First-principles data

PtTeSeS₃ [P1, No. 1]
functional: optB88-vdW
remark: doubtful: it includes the strain energy of another functional's geometry
enthalpy of mixing ΔH_mix from the C2/m end members PtTeSe₄ and PtTeS₄: 3.973 meV atom⁻¹

PtTeSe₂S₂ [P1, No. 1]
functional: HSEsol
remark: doubtful: it includes the strain energy of another functional's geometry
enthalpy of mixing ΔH_mix from the C2/m end members PtTeSe₄ and PtTeS₄: -1.730 meV atom⁻¹